Computed values

formula, symmetry, system, functional, remark, result
amorphous In-Ga-Zn oxide (In:Ga:Zn = 2:1:1), -, "In atom (bonded to 5 O; 2.21 Å from the defect) at an O vacancy (charge +2; the missing O was bonded to 2 In and 1 Zn; nearest metals In at 2.2 Å, Zn at 2.4 Å, In at 2.4 Å, In at 3.1 Å and Zn at 3.2 Å)", HSE06 on r2SCAN geometries, "such values missed their lab check, which had only other elements; a learned potential made the glass", ¹¹⁵In NMR quadrupolar coupling parameter C_Q -330 MHz
the reaction CH3NH2* → CH2NH2* + H* on Si-terminated IrSi(011) (axes b < a < c), -, -, rev-vdW-DF2, -, "carbon-hydrogen distance in the activated complex (bond being broken) 1.48 angstrom; magnitude of the imaginary vibrational wavenumber at the saddle point, slab kept rigid 975 1/cm; net QTAIM charge on the adsorbate in the transition state -0.08 e; zero-point energy correction to the forward activation energy -0.17 eV"
"TiF4 adsorbed on hydroxylated monoclinic ZrO2(-111), with 4.5 bridging OH per nm²", -, "coverage 0.75 per nm², intact", RPBE-D3//r2SCAN+rVV10, not checked against measurements; a bond of the surface opens, adsorbate binding energy Eb (more negative = stronger binding) -2.09 eV
"P42/nmc tetragonal Hf₀.₅Zr₀.₅O₂, Ba on 6.25% of cation sites, compensating O vacancies on 3.12% of O sites", -, "lattice-matched to the polar phase's (001) plane under -2% biaxial strain, own minimum-energy orientation, cation disorder from a single Hf₁₅Zr₁₅Ba₂O₆₂ SQS", r2SCAN+rVV10, "this method missed its lab check; the tetragonal cell is distorted, and is tetragonal only on average", "mean static k value at fixed strain 26.5; total (electronic + ionic) out-of-plane dielectric constant at fixed strain, with the fourfold axis normal to the film 23.4; smallest principal component of the clamped static dielectric tensor 22.6; middle principal static relative permittivity at fixed strain 27.1; largest principal static relative permittivity ε^S 29.7"
aqueous hydrolysis of the Si-N bond of Si(OH)₃-N(SiH₃)₂ (Si3N4 cluster model) assisted by ethylenediamine (EDA), -, "3 added explicit waters, c(etchant) = 1 mol/L, along the associative path", PBE0-D3(BJ)/SMD//B3LYP-D4, "this method missed its lab check; in ωB97M-V/SMD it lies below a neighboring minimum, so is no barrier from that side", "G(TS3, Si-N breaking + H transfer) − G(separated reactants) at 25 °C 54.4 kJ/mol"
CuAu-ordered GaAlAs2, P-4m2, "W on Al's site, an ordered alloy", DFT-r2SCAN, -, Bader charge on W for defect charge state q = +1 1.00 e; Bader charge on W for defect charge state q = 0 0.88 e; Bader charge on W for defect charge state q = -1 0.76 e
zincblende GaN with 25% In cation substitution, -, "zero stress, one Ga₃₆In₁₂N₄₈ special quasirandom structure (SQS)", DFT-PBEsol, not checked against measurements, unit-cell parameter a 4.618 angstrom
amorphous oxide of In and Ga in the atomic ratio 3:1, -, "18 Ga atoms, sample 4, generated by quenching, no defect introduced", LAK on r2SCAN geometries, such values missed their lab check; a learned potential made the glass, average absolute nuclear quadrupole coupling constant C_Q of ⁷¹Ga across all sites 15.3 MHz; average absolute ⁷¹Ga NQCC (C_Q) across the 10 sites bonded to 4 O atoms 15.3 MHz; average absolute ⁷¹Ga NQCC (C_Q) across the 7 sites bonded to 5 O atoms 16.4 MHz
"aqueous wet-etch step in which water, with help from H₃PO₄, breaks the Si-O bond of the low-k OSG model Si(CH₃)₂(OH)-OSiH₃", -, "3 added explicit waters, c(etchant) = 1 mol/L, along the associative path", ωB97M-V/SMD//B3LYP-D4, this method missed its lab check, "ΔG(separated reactants → reactant complex) at 25 °C 21.8 kJ/mol; Gibbs energy change at 25 °C on going from the separated reactants to transition state 1 (Si-O formation accompanied by 2 H transfers) 99.7 kJ/mol; Gibbs free energy change for forming the intermediate adduct from the separated reactants at 25 °C 92.4 kJ/mol; ΔG_TS2 (Si-O breaking + H transfer, T = 25 °C, relative to the free reactants) 92.8 kJ/mol; ΔG of the product complex vs. separated reactants (25 °C) 24.8 kJ/mol"
gas-phase reaction NbCl5 + HF → NbFCl4 + HCl, -, -, transition-state theory on ωB97M(2)//PBE0-D3(BJ), not checked against measurements; the barrier from the reactants' complex may be much higher, log10 of the pseudo-first-order rate constant in s⁻¹ at 100 Pa of co-reactant and 200 °C 2.5; log10 of the pseudo-first-order rate constant in s⁻¹ at 100 Pa of co-reactant and 300 °C 2.6; log10 of the pseudo-first-order rate constant in s⁻¹ at 100 Pa of co-reactant and 400 °C 2.7
gaseous ScCp, -, name: (cyclopentadienyl)scandium, CCSD(T)//ωB97X-D3(BJ), not checked against measurements, vertical ionisation energy (VIE) 5.58 eV; IP_ad 5.51 eV; VEA 0.77 eV; EA (adiabatic) 0.82 eV; vertical electron detachment energy of the anion 0.85 eV
the gas-phase dissociation GaCl3(C2H4)⁻ → GaCl2(C2H4)⁻ (as loosely held pieces) + Cl, -, -, ωB97M-V//ωB97X-D3(BJ), not checked against measurements, dissociation energy D_0 3.32 eV
amorphous In-Ga-Zn oxide (In:Ga:Zn = 2:3:1), -, "Ga atom (neighbours O at 1.87, 1.88, 1.96 and 2.12 Å; nearest metal Ga at 2.86 Å; 1.92 Å from the defect) with the most spin in its sphere at an O vacancy (charge +1; the missing O was bonded to 1 In and 2 Ga; nearest metals Ga at 1.9 Å, In at 2.6 Å, Ga at 2.8 Å, In at 3.2 Å and Ga at 3.5 Å)", LAK on r2SCAN geometries, not checked against measurements; a learned potential made the glass; it may ionize in a larger cell; the isotropic part lacks core polarization; this form is never the stable one in HSE06, ⁶⁹Ga isotropic hyperfine coupling constant 2049 MHz; smallest-magnitude principal component of the ⁶⁹Ga HFC tensor 1998 MHz; ⁶⁹Ga hyperfine principal value (intermediate in magnitude) 2002 MHz; gallium-69 principal hyperfine parameter A of largest magnitude 2148 MHz
the gas-phase reaction Sn(dmap)2 + H2O → Sn(OH)(dmap) + Hdmap, -, dmap: 1-dimethylamino-2-propoxo, ωB97M-V//PBE0-D3(BJ), not checked against measurements; the saddle lies below the separated products; the barrier from the reactants' complex may be much higher, "enthalpy of activation, ΔH‡, at T = 298 K for a single step, with separated reactants as the zero of enthalpy 33.9 kJ/mol; activation Gibbs energy ΔG‡ at 298 K and 1 bar for a single step, with separated reactants as the zero of energy 80 kJ/mol; activation Gibbs energy ΔG‡ at 500 K and 1 bar for a single step, with separated reactants as the zero of energy 112 kJ/mol; activation Gibbs energy ΔG‡ at 700 K and 1 bar for a single step, with separated reactants as the zero of energy 144 kJ/mol"
clean molybdenum (110) surface, -, "reaction AlEt3 → AlEt2* + Et* (AlEt3 = triethylaluminium), cell footprint 1.12 nm², gas pressure set to 10 Pa", transition-state theory on optB88-vdW//r2SCAN+rVV10, r2SCAN+rVV10 missed its lab check on sticking probabilities, log10 of the forward rate constant from the adsorbed state (s⁻¹) at 250 °C 11.8
[Zn(HCO₃)(OH)(H₂O)₃] in aqueous solution, -, "trigonal bipyramidal, singlet, ligand bound by 1 O, protonated at O; ligand, in any protonation state: carbonate", ωB97M-V/SMD//B3LYP-D4 with no outer waters, -, E_HOMO -10.185 eV; ε_LUMO (orbital may be diffuse) 0.517 eV; solvation energy ΔE_solv in implicit solvent -146.0 kJ/mol; total dipole moment 7.08 D
H adlayer on the Co(0001) surface, -, periodic surface cell of 0.85 square nanometres, RPBE//rev-vdW-DF2, not checked against measurements, "average formation energy per adsorbed species at 16.5 per square nanometre, relative to H₂ in the gas phase -0.29 eV; average formation energy per adsorbed species at 18.8 per square nanometre, relative to H₂ in the gas phase -0.28 eV; average formation energy per adsorbed species at 21.2 per square nanometre, relative to H₂ in the gas phase -0.19 eV; average formation energy per adsorbed species at 23.5 per square nanometre, relative to H₂ in the gas phase -0.13 eV"
tetragonal (P42/nmc) HfO2 with Ti on 6.25% of the cation sites, -, "stress-free, one quasi-random Hf30Ti2O64 cell", r2SCAN+rVV10, "this method missed its lab check; the tetragonal cell is distorted, and is tetragonal only on average; the cell is held, and may deform if free", mean static k value at fixed strain 48.7; smallest principal component of the clamped static dielectric tensor 18.8; middle principal static relative permittivity at fixed strain 58.0; largest principal static relative permittivity ε^S 69.4
shorted FeCAP made of (001)-oriented Pca21 Hf₀.₅Zr₀.₅O₂ and W(110) electrodes, -, "8 cation planes thick, ordered alloy, bcc W strained to fit the film, abrupt single-domain model, polarization counted from cubic fluorite, with 1/2 O removed for each outermost cation at its top interface, polarized toward the top interface", r2SCAN+rVV10, not checked against measurements, "P⊥ (E = 0, mid-film structure, vs. cubic fluorite) 51.3 μC/cm²; electric displacement D at the film center 50.1 μC/cm²; mid-film strain along the film normal, referenced to bulk with identical in-plane lattice constants 0.0 %; average out-of-plane polar cation–anion displacement in the bulk 0.29 angstrom"
initially unpassivated gold (100) surface with bromine adsorbed to an areal density of 17.8 atoms/nm², -, "removal of one surface atom as AuBr3(g), in-plane supercell area: 1.34 nm2", r2SCAN+rVV10, "not checked against measurements; a rebuilt layer, which a real surface needn't reach; an upper bound", "removal energy at the easiest site found, with any ligands taken from the surface 1.90 eV"
formation of cyclo[C(CC)CCHCHCH]* and H* from cyclo[C(CCH)CCHCHCH]* on the NiAl(110) facet with Al/Ni termination, -, -, rev-vdW-DF2, not checked against measurements, ΔrE for separately adsorbed species 0.24 eV
Si (Fd-3m) substitutionally doped with 1.5×10²¹ cm⁻³ Ga (3.12 at.%), -, "periodic charge-neutral doping, pristine r2SCAN lattice constants, SOC not included", LAK on r2SCAN geometries, the same calculation in HSE06 missed its lab check, "m_opt (pristine host, rigid-band model, equal hole density) 0.409 m_0; ħω_p (unscreened, undoped host in the RBA, equal hole density) 2.29 eV"
amorphous oxide of In and Ga in the atomic ratio 2:1, -, "In atom (bonded to 5 O; to 6 O without the defect; 3.67 Å from the defect) at an O vacancy (charge +2; the missing O was bonded to 1 In and 2 Ga; nearest metals Ga at 2.1 Å, In at 2.4 Å, Ga at 2.6 Å, In at 3.3 Å and In at 3.3 Å)", HSE06 on r2SCAN geometries, "such values missed their lab check, which had only other elements; a learned potential made the glass", ¹¹⁵In NMR quadrupolar coupling parameter C_Q 316 MHz
gas-phase reaction Mo(CF3)F5 → MoF5 + CF3, -, -, a collision-limit estimate on ωB97M(2)//PBE0-D3(BJ), not checked against measurements, common logarithm of an upper bound on the high-pressure-limit rate constant in s⁻¹ at 200 °C 10.2; common logarithm of an upper bound on the high-pressure-limit rate constant in s⁻¹ at 300 °C 11.8; common logarithm of an upper bound on the high-pressure-limit rate constant in s⁻¹ at 400 °C 13.0